Calculated properties

Q: What does r²SCAN give for SrCo3Ge2 [P63/mmc, No. 194]?
A: The number of 3d electrons per cobalt atom in filled states is 7.8, the normalized first moment of the occupied Co 3d projected density of states about E_F is -2.69 eV, the number of 4s electrons per germanium atom in filled states is 1.6, the normalized first moment of the occupied Ge 4s projected density of states about E_F is -9.04 eV, the number of 4p electrons per germanium atom in filled states is 3.4 and the normalized first moment of the occupied Ge 4p projected density of states about E_F is -3.25 eV.